Computed values

## the aqueous cleavage of the Ge-H bond of GeH2(GeH3)-H (a cluster model of germanium) by water (helped by H3PO4), 3 further explicit waters, etchant at 1 mol/L, direct path with no adduct
ωB97M-V/SMD//B3LYP-D4 results
remark: this method missed its lab check; ωB97M-V's barriers for Ge and SiGe are far above those from measured etch rates
gas-phase electronic energy term in the Gibbs free energy barrier ΔG‡ at 25 °C: 113.2 kJ mol⁻¹
continuum solvation term of the activation Gibbs energy ΔG‡ at 25 °C: -5.5 kJ mol⁻¹
ΔZPE‡ at 25 °C: -2.6 kJ mol⁻¹
thermal enthalpy contribution to ΔG‡ at 25 °C: 0.8 kJ mol⁻¹
−TΔS‡ at 25 °C: 49.6 kJ mol⁻¹

## bare (-111) surface of monoclinic HfO₂, Cl atom (in Cl4Nb; bonded to Nb) of reacted NbCl5 (split into Cl4Nb (on Hf and O) and Cl (on Hf)), coverage 0.76 per nm²
r2SCAN ΔSCF on r2SCAN+rVV10 geometries results
remark: its lab check passed, but had no case like this; other products may be lower
BE(Cl 2p3/2) relative to E_vac of the surface prior to adsorption (single-line experimental calibration): 204.09 eV